DFT results

Within DFT-PBEsol, Cu₂AlGaCl₈ (space group C2, #5) is found to have an energy of formation of -1.08 eV per atom.

SrIrGe₂ (space group R3̄m, #166) (+2.25% biaxial strain in the (0001) plane) was studied in HSE12s, where its lowest optical phonon at the zone centre (negative if imaginary) equals 49.52 cm⁻¹.

Zr₂VSe₃Te₃ (space group P3m1, #156) was studied in r2SCAN+SOC, where its density of states within about 0.2 eV of the Fermi level equals 0.368 states/eV per atom, its largest spin moment on one atom equals 1.678 μB and its largest orbital moment on one atom, in size equals 0.071 μB.

Within DFT-PBEsol, MgHg₅S₅Se (space group Cm, #8) is found to have a bulk modulus of 58 GPa.

Within evGW0@PBEsol, ordered AlAs₀.₂Sb₀.₈ (space group I4̄, #82) is found to have a calculated smallest direct gap of 2.103 eV.

Within DFT-PBEsol, CaAgO₂ (space group C2/m, #12) is found to have a shear modulus (Hill average) of 45.33 GPa, a Young's modulus (Hill average) of 118.8 GPa, a highest zone-centre vibration of the computed cell of 476.3 cm⁻¹, a Poisson's ratio (Hill average) of 0.310, a longitudinal speed of sound in a polycrystal of 5.381 km/s and a transverse speed of sound in a polycrystal of 2.823 km/s.

Within PET-OMat-S (machine-learned potential), Zr2Cu3Ga (space group R-3m) is found to have a bulk modulus of 116 GPa.

Within CAM-B3LYP, MgPb₃Ga₄O₁₀ (space group P1, #1) is found to have a calculated band gap of 6.93 eV.

TiNb2Ru2N5 (space group P3m1) was studied in r2SCAN+SOC, where its volume equals 10.5 Å³ per atom.

V₈NiPd₃ (space group C2/m, #12) was studied in DFT-PBEsol, where its energy of formation equals -0.15 eV per atom.

Within DFT-PBEsol, Ge₃Si₆C (space group Cm, #8) (+3% uniaxial strain along [001]) (remark: without LO-TO splitting) is found to have a top optical phonon of 608 cm⁻¹.

Sc2InAl2N5 (space group R-3m) (-1.2% biaxial strain in the (0001) plane) was studied in DFT-r2SCAN, where its lattice constant a equals 3.048 Å, its lattice constant c equals 38.06 Å, its density equals 5.347 g/cm³, its mean distance to the nearest neighbour equals 2.139 Å, its shortest distance from In to its first shell of neighbours equals 2.282 Å and its longest distance from In to its first shell of neighbours equals 2.282 Å.

PbB₂SnO₆ (space group R3̄, #148) was studied in DFT (LDA), where its hole mass (harmonic mean over directions) equals 1.894 m_e.

Y₂InGaN₄ (space group Amm2, #38) was studied in PET-MAD-S 1.6+D3(BJ) (machine-learned potential), where its energy of formation equals -0.96 eV per atom.

Within DFT-r2SCAN, Ge₂Sn₅C (space group Amm2, #38) is found to have a volume of 27.3 Å³ per atom.

TaWNiCu (space group Pmmm) was studied in DFT-PBEsol, where its lowest optical phonon at the zone centre (negative if imaginary) equals 110.5 cm⁻¹.